DFT results

At the r2SCAN ΔSCF on HSE06 geometries level, an added N atom (bonded to 1 O at 1.51 Å, 1 Ga at 1.93 Å, 1 Zn at 2.14 Å and 1 Hf at 2.34 Å; 0.2 Å into the amorphous HfO2 from the interface) at an O vacancy with added N (charge +1; 0.2 Å into the amorphous HfO2 from the interface) in a stack of amorphous HfO2 on amorphous InGaZn4O7 (remark: atoms' shifts narrowly missed their lab check; one small model of the interface) shows a core-level N 1s binding energy (on a scale that puts the mean O 1s line of the amorphous HfO2 at 531 eV, calibrated to one measured line of each element) of 399.68 eV. According to PBEsol ΔSCF on r2SCAN+rVV10 geometries, an N atom (in C6H18N3Ti; bonded to 2 C and Ti, and to Pd of the surface; one of 2 alike) of the adsorbed product of the step Ti(NMe2)4 → Ti(NMe2)3* + NMe2* on clean (111) surface of palladium (surface coverage 0.95 nm⁻²) (remark: its lab check passed, but had no case like this; the product may have lower forms) has a core-level N 1s binding energy (from the Fermi level, calibrated to one measured line) of 398.24 eV. At the PBEsol ΔSCF on r2SCAN+rVV10 geometries level, an N atom (in C6H18N3Sn; bonded to 2 C and Sn, and to Hf of the surface; one of 2 alike) of the adsorbed product of the step Sn(NMe2)4 → Sn(NMe2)3* + NMe2* on clean m-HfO2(-111) (surface coverage 0.76 nm⁻²) (remark: its lab check passed, but had no case like this; the product may have lower forms) shows a core-level N 1s binding energy (from the vacuum level of the adsorbate-free surface, calibrated to one measured line) of 404.16 eV. According to RPBE ΔSCF on r2SCAN+rVV10 geometries, a surface N atom (bonded to 5 Ti, and to W of the adsorbate; level with the adsorbate-free surface's top heavy atom) beside intact adsorbed WOCl4 on clean TiN(100) surface (surface coverage 0.86 nm⁻²) (remark: its lab check passed, but had no case like this) has a core-level N 1s binding energy (from the Fermi level, calibrated to one measured line) of 397.73 eV and a core-level N 1s binding-energy shift (relative to the substrate's own line) of 0.51 eV. According to HSE06 ΔSCF on r2SCAN+rVV10 geometries, a surface N atom (bonded to H and 2 Si; 0.3 Å below the adsorbate-free surface's top heavy atom) beside reacted SiMe2(NMe2)2 (split into C6H17N2Si (on N and Si) and H (on N)) on pristine (0001) facet of β-phase Si3N4 (surface coverage 0.67 nm⁻²) (remark: its lab check passed, but had no case like this; the surface is metastable, as it has a lower form; other products may be lower) has a core-level N 1s binding energy (from the vacuum level of the adsorbate-free surface, calibrated to one measured line) of 403.61 eV and a core-level N 1s binding-energy shift (relative to the substrate's own line) of 0.95 eV. At the PBEsol ΔSCF on r2SCAN+rVV10 geometries level, an N atom (bonded to 2 C and Si, and to Mg of the surface; one of 2 alike) of intact adsorbed SiH2(NEt2)2 on clean MgO(100) surface (surface coverage 0.57 nm⁻²) (remark: its lab check passed, but had no case like this) shows a core-level N 1s binding energy (from the vacuum level of the adsorbate-free surface, calibrated to one measured line) of 402.85 eV. According to r2SCAN ΔSCF, an N atom (bonded to 4 Ti at 1.97 to 2.21 Å; 2.4 Å from the defect's centre; 0.5 Å into the electrode from the electrode's outer plane) at interstitial F (0.6 Å outside the electrode's outer plane) in a stack of metal-insulator-metal stack of monoclinic (010) HfO2 with (001) TiN electrodes and an additional oxygen dose of 7.5 × 10¹⁴ atoms/cm² (remark: atoms' shifts narrowly missed their lab check; one small model of the interface; includes a wider rearrangement of the stack; atoms move off their sites) has a core-level N 1s binding energy (from the Fermi level, calibrated to one measured line) of 395.55 eV and a core-level N 1s binding-energy shift (relative to the mean line inside the electrode without the defect) of -1.52 eV. According to r2SCAN ΔSCF on r2SCAN+rVV10 geometries, an N atom (in C6H18N3Sn; bonded to 2 C and Sn) of reacted Sn(NMe2)4 (split into C6H18N3Sn (on In) and C2H6N (on P)) on clean InP(110) surface (surface coverage 0.68 nm⁻²) (remark: its lab check passed, but had no case like this; other products may be lower) has a core-level N 1s binding energy (from the vacuum level of the adsorbate-free surface, calibrated to one measured line) of 402.23 eV. At the PBEsol ΔSCF on r2SCAN+rVV10 geometries level, an N atom (in C8H21N2Si; bonded to 2 C and Si) of reacted SiH2(NEt2)2 (split into C8H21N2Si (on Cu and O) and H (on Cu)) on bare Cu2O(111) (coverage 0.81 per nm²) (remark: its lab check passed, but had no case like this; another termination may be more stable; the surface is metastable, as it has a lower form; includes a rearrangement of the slab; other products may be lower) shows a core-level N 1s binding energy (from the vacuum level of the adsorbate-free surface, calibrated to one measured line) of 404.01 eV. According to HSE06 ΔSCF on r2SCAN+rVV10 geometries, a surface N atom (bonded to 3 Al, and to Si of the adsorbate; 0.1 Å above the adsorbate-free surface's top heavy atom) beside intact adsorbed SiH2I2 on clean AlN(10-10) surface (surface coverage 1.08 nm⁻²) (remark: its lab check passed, but had no case like this; at best metastable, as a reacted form is lower) has a core-level N 1s binding energy (from the vacuum level of the adsorbate-free surface, calibrated to one measured line) of 402.16 eV and a core-level N 1s binding-energy shift (relative to the substrate's own line) of 1.04 eV. At the PBEsol ΔSCF on r2SCAN+rVV10 geometries level, an N atom (bonded to 2 C and Zr, and to Si of the surface; one of 2 alike) of intact adsorbed Zr(NMe2)4 on dehydrated amorphous SiO2 surface exposing strained silicon atoms and bearing 1.4 free OH groups per square nanometer (surface coverage 0.69 nm⁻²) (remark: its lab check passed, but had no case like this; one small patch, and a learned potential made the glass; the surface is metastable, as it has a lower form) shows a core-level N 1s binding energy (from the vacuum level of the adsorbate-free surface, calibrated to one measured line) of 405.12 eV. According to r2SCAN ΔSCF on r2SCAN+rVV10 geometries, an N atom (in C12H31MoN4, which has no bond to the surface; bonded to H, 2 C and Mo) of reacted Mo(NtBu)2(NMe2)2 (turned into C12H31MoN4 (with H from the slab, with no bond to the surface)) on H_fcc/Ru(0001) at θ_H = 1 (surface coverage 0.63 nm⁻²) (remark: its lab check passed, but had no case like this; other products may be lower; a charge-transfer final state, so the main line may lie higher) has a core-level N 1s binding energy (from the Fermi level, calibrated to one measured line) of 400.75 eV. At the PBEsol ΔSCF on r2SCAN+rVV10 geometries level, a surface N atom (bonded to 4 Ta, and to Zn of the adsorbate; 0.2 Å above the adsorbate-free surface's top heavy atom) beside intact adsorbed ZnEt2 on clean cubic TaN(100) in a distorted geometry (surface coverage 0.65 nm⁻²) (remark: its lab check passed, but had no case like this; the thin slab distorts; the surface is metastable, as it has a lower form; the slab is probably too thin, so it may be 0.4 eV off) shows a core-level N 1s binding energy (from the Fermi level, calibrated to one measured line) of 397.95 eV and a core-level N 1s binding-energy shift (relative to the substrate's own line) of -0.69 eV. At the PBEsol ΔSCF on r2SCAN+rVV10 geometries level, a surface N atom (bonded to 3 Ga, and to C of the adsorbate; 0.1 Å below the adsorbate-free surface's top heavy atom) beside intact adsorbed Mo(CO)6 on clean GaN(10-10) surface (surface coverage 1.01 nm⁻²) (remark: its lab check passed, but had no case like this) shows a core-level N 1s binding energy (from the vacuum level of the adsorbate-free surface, calibrated to one measured line) of 403.12 eV and a core-level N 1s binding-energy shift (relative to the substrate's own line) of 1.04 eV. According to HSE06 ΔSCF on r2SCAN+rVV10 geometries, an N atom (in C4H11N2Zr; bonded to 2 C and Zr) of the adsorbed product of the step O-Zr(NMe2)3* → O-Zr(NMe2)(NMeCH2)* + HNMe2 (earlier: Zr(NMe2)4 binds at O-H and loses NMe2 as HNMe2) on hydroxyl-covered monoclinic ZrO2(-111) with a bridging OH density of 4.5 × 10¹⁴ cm⁻² (surface coverage 0.75 nm⁻²) (remark: its lab check passed, but had no case like this; the product may have lower forms) has a core-level N 1s binding energy (from the vacuum level of the adsorbate-free surface, calibrated to one measured line) of 401.95 eV. According to PBEsol ΔSCF on r2SCAN+rVV10 geometries, an N atom (bonded to 2 H and C, and to Ti of the surface) of intact adsorbed MeNH2 on pristine (001) facet of C54-type TiSi2 (surface coverage 0.64 nm⁻²) (remark: its lab check passed, but had no case like this; the thin slab distorts; the surface is metastable, as it has a lower form) has a core-level N 1s binding energy (from the Fermi level, calibrated to one measured line) of 400.58 eV. At the r2SCAN ΔSCF on r2SCAN+rVV10 geometries level, a surface N atom (bonded to 2 H and Si, and to C of the adsorbate; donating an H bond to N; 0.6 Å below the adsorbate-free surface's top heavy atom) beside intact adsorbed acetone on non-crystalline Si2N2O with 1.7 NH2, 3.4 OH and 3.4 NH terminations per nm² (surface coverage 0.85 nm⁻²) (remark: its lab check passed, but had no case like this; one small patch, and a learned potential made the glass; the surface is metastable, as it has a lower form) shows a core-level N 1s binding energy (from the vacuum level of the adsorbate-free surface, calibrated to one measured line) of 404.79 eV, a core-level N 1s binding-energy shift (relative to the substrate's own line) of 2.59 eV, an initial-state part of the N 1s shift (relative to the substrate's own line) of 1.96 eV and a final-state (screening) part of the N 1s shift (relative to the substrate's own line) of 0.63 eV. According to RPBE ΔSCF on r2SCAN+rVV10 geometries, an N atom (in C6H14NSi; bonded to 2 C and Si) of reacted SiH3(NiPr2) (split into C6H14NSi (on Ta) and 3 × H (on Ta)) on clean (110) surface of tantalum (surface coverage 0.81 nm⁻²) (remark: its lab check passed, but had no case like this; other products may be lower) has a core-level N 1s binding energy (from the Fermi level, calibrated to one measured line) of 397.56 eV. At the RPBE ΔSCF on r2SCAN+rVV10 geometries level, an N atom (bonded to 2 H and C, and to Ru of the surface) of intact adsorbed EtNH2 on clean RuAl(110) surface (surface coverage 1.00 nm⁻²) (remark: its lab check passed, but had no case like this) shows a core-level N 1s binding energy (from the Fermi level, calibrated to one measured line) of 400.00 eV. At the PBEsol ΔSCF on HSE06 geometries level, an added N atom (bonded to 3 Al at 1.82 to 2.00 Å and 1 In at 2.16 Å; 2.6 Å into the amorphous Al2O3 from the interface) at an O vacancy with added N (charge -1; 2.6 Å into the amorphous Al2O3 from the interface) in a stack of amorphous Al2O3 on amorphous InGaZnO4 (remark: atoms' shifts narrowly missed their lab check; one small model of the interface; includes a wider rearrangement of the stack) shows a core-level N 1s binding energy (on a scale that puts the mean O 1s line of the amorphous Al2O3 at 531 eV, calibrated to one measured line of each element) of 396.31 eV. According to r2SCAN ΔSCF on r2SCAN+rVV10 geometries, an N atom (bonded to 2 C and Si, and to Al of the surface; one of 2 alike) of intact adsorbed SiH2(NMe2)2 on bare (0001) surface of α-Al2O3 (surface coverage 0.73 nm⁻²) (remark: its lab check passed, but had no case like this; partly dissociated, with a bond stretched by over 18%; a bond of the surface opens) has a core-level N 1s binding energy (from the vacuum level of the adsorbate-free surface, calibrated to one measured line) of 403.74 eV. At the r2SCAN ΔSCF on r2SCAN+rVV10 geometries level, an N atom (bonded to 2 C and Ta, and to Si of the surface) of intact adsorbed Ta(NtBu)(NEt2)3 on bare NiSi(010), in the setting Pnma, whose b is the shortest axis (coverage 0.44 per nm²) (remark: its lab check passed, but had no case like this; the thin slab distorts; the surface is metastable, as it has a lower form) shows a core-level N 1s binding energy (from the Fermi level, calibrated to one measured line) of 399.25 eV. At the PBEsol ΔSCF on r2SCAN+rVV10 geometries level, an N atom (bonded to 2 C and Si, and to Zn of the surface) of intact adsorbed SiMe3(NMe2) on hydroxylated (0001) slab of wurtzite ZnO (bridging OH: 5.6 nm⁻²) (surface coverage 0.92 nm⁻²) (remark: its lab check passed, but had no case like this; the slab has an unscreened polarization field; the slab's own field lowers the top's lines by roughly 0.2 eV against the substrate's; a bond of the surface opens) shows a core-level N 1s binding energy (from the vacuum level of the adsorbate-free surface, calibrated to one measured line) of 403.11 eV. At the r2SCAN ΔSCF level, an added N atom (bonded to 1 Ti at 1.78 Å and 2 Zr at 2.09 to 2.15 Å; 2.0 Å into the amorphous ZrO2 from the electrode's outer plane) at N on O's site (2.0 Å into the amorphous ZrO2 from the electrode's outer plane) in a stack of TiN(001)/a-ZrO2/TiN(001) stack with 5.2 extra O atoms per nm² (remark: atoms' shifts narrowly missed their lab check; one small model of the interface) shows a core-level N 1s binding energy (from the Fermi level, calibrated to one measured line) of 395.35 eV and a core-level N 1s binding-energy shift (relative to the mean line inside the electrode without the defect) of -1.92 eV. According to HSE06 ΔSCF on r2SCAN+rVV10 geometries, an N atom (bonded to 2 C and Si) of intact adsorbed SiH(NMe2)3 on p(2×2) asymmetric-dimer reconstruction of clean Ge(100) (surface coverage 0.78 nm⁻²) (remark: its lab check passed, but had no case like this) has a core-level N 1s binding energy (from the vacuum level of the adsorbate-free surface, calibrated to one measured line) of 404.81 eV. According to HSE06 ΔSCF on r2SCAN+rVV10 geometries, an N atom (in C12H33HfN4; bonded to 2 C and Hf; one of 2 alike) of reacted Hf(NEtMe)4 (turned into C12H33HfN4 (with H from the slab, on Ga and O)) on amorphous InGaZnO4 with 6.9 OH per nm² (coverage 0.43 per nm²) (remark: its lab check passed, but had no case like this; one small patch, and a learned potential made the glass; the surface is metastable, as it has a lower form; other products may be lower) has a core-level N 1s binding energy (from the vacuum level of the adsorbate-free surface, calibrated to one measured line) of 402.08 eV. At the HSE06 ΔSCF on r2SCAN+rVV10 geometries level, an N atom (in a molecule with no bond to the surface; bonded to 2 C and Ta; N-C 1.45 Å, N-Ta 1.98 Å) of intact adsorbed Ta(NMe2)5 on (2×1)-reconstructed Si(100) surface with each dimer atom capped by one H (surface coverage 0.85 nm⁻²) (remark: its lab check passed, but had no case like this) shows a core-level N 1s binding energy (from the vacuum level of the adsorbate-free surface, calibrated to one measured line) of 402.70 eV. According to HSE06 ΔSCF on r2SCAN+rVV10 geometries, an N atom (in C4H13N2Si; bonded to 2 C and Si, and to In of the surface) of the adsorbed product of the step O-H* + SiH(NMe2)3 → O-SiH(NMe2)2* + HNMe2 on hydroxylated bixbyite In2O3(111), with 3.4 bridging OH per nm² (coverage 0.56 per nm²) (remark: its lab check passed, but had no case like this; the product may have lower forms) has a core-level N 1s binding energy (from the vacuum level of the adsorbate-free surface, calibrated to one measured line) of 403.52 eV. According to r2SCAN ΔSCF on r2SCAN+rVV10 geometries, an N atom (bonded to H and 2 C, and to Rh of the surface) of intact adsorbed HNEt2 on clean (111) surface of rhodium (surface coverage 1.01 nm⁻²) (remark: its lab check passed, but had no case like this) has a core-level N 1s binding energy (from the Fermi level, calibrated to one measured line) of 399.63 eV. According to PBEsol ΔSCF on r2SCAN+rVV10 geometries, an N atom (in C8H20N2OTa; bonded to C and Ta; accepting an H bond from O) of the adsorbed product of the step O-Ta(NtBu)(NEt2)2* + H2O → O-Ta(NtBu)(NEt2)(OH)* + HNEt2 (earlier: Ta(NtBu)(NEt2)3 binds at O-H and loses NEt2 as HNEt2) on hydroxylated (0001) surface of hexagonal La2O3 with 10.0 OH groups per nm² (surface coverage 0.83 nm⁻²) (remark: its lab check passed, but had no case like this; one of several forms of this termination; the surface is metastable, as it has a lower form; the product may have lower forms; a little less sure, as it converged slowly) has a core-level N 1s binding energy (from the vacuum level of the adsorbate-free surface, calibrated to one measured line) of 400.07 eV. According to PBEsol ΔSCF on r2SCAN+rVV10 geometries, an N atom (bonded to 2 C and Ge; N-C 1.44 to 1.45 Å, N-Ge 1.82 Å; one of 2 alike) of intact adsorbed Ge(NMe2)4 on bare Cu(111) (coverage 1.14 per nm²) (remark: its lab check passed, but had no case like this; the hole is probably overscreened in this small cell) has a core-level N 1s binding energy (from the Fermi level, calibrated to one measured line) of 399.44 eV. According to PBEsol ΔSCF on HSE06 geometries, an added N atom (bonded to 1 Si at 1.63 Å, 1 Hf at 2.05 Å and 1 Zr at 2.06 Å; 0.3 Å into the orthorhombic Hf0.5Zr0.5O2 from the interface) at an O vacancy with added N (charge -1; 0.3 Å into the orthorhombic Hf0.5Zr0.5O2 from the interface) in a stack of orthorhombic Hf0.5Zr0.5O2(100) on amorphous SiO2 (remark: atoms' shifts narrowly missed their lab check; one small model of the interface; the alloy is an ordered stand-in) has a core-level N 1s binding energy (from the valence band maximum of orthorhombic Hf0.5Zr0.5O2, calibrated to one measured line) of 393.68 eV.